Computed values

At the r2SCAN level, the (100) surface of HfTi2C (Cmmm) (11.4 Å film) shows a calculated bandgap of 0.00 eV.
At the HSE06 level, the (110) surface of ScZr4N5 (I4/m) (15.2 Å film) shows an electronic density of states near the Fermi level (within about 0.2 eV) of 0.249 states/eV per atom.
According to PBEsol, the (010) surface of Cs4RhO4 (C2/m) (6.6 Å film) has a largest on-site spin moment of 1.317 μ_B.
At the HSE06 level, SrCrNiP2(100) surface (I-4m2) (3.8 Å thick film) shows an electronic density of states near the Fermi level (within about 0.2 eV) of 0.182 states/eV per atom, a spin polarisation near the Fermi level of 12.29 % and a largest on-site spin moment of 3.122 μ_B.
At the LDA level, the (001) surface of Nb2Sn (I4/mmm) (18.1 Å film) shows a γ_surf of 3.44 J/m².
At the r2SCAN+SOC level, the (100) surface of SrScPt2Zn (I-4m2) (8.3 Å film) shows an electronic density of states near the Fermi level (within about 0.2 eV) of 0.446 states/eV per atom.
At the HISS level, beta-NaFeO2-type lithium thioindate(100) surface (13.8 Å thick film) shows a valence band maximum below the vacuum level of 7.00 eV.
At the HSE06 level, the (11-20) surface of ZrPd2O6 (P-31m) (5.1 Å film) shows an average nearest-neighbor distance of 1.922 Å, a distance between the top and bottom atomic planes of the slab of 4.135 Å and a shortest nearest-neighbor distance of 1.902 Å.